Formula & Case & Theory & Remark & Diffusion barrier of the Ru interstitial or interstitialcy along [-101] [eV] & Diffusion barrier of the Ru interstitial or interstitialcy along [1-21] [eV] \\
\hline
Ru diffusion along the coincidence interface of Cu(111) with β-Si₃N₄(0001) & near-coincidence 9:1 cell, rotated through 0°, Si₃N₄ layer under -0.3% and -0.3% in-plane strain & DFT (r2SCAN) & this method missed its lab check; an idealized interface; may depend on the cell's width & 2.28 & 2.28 \\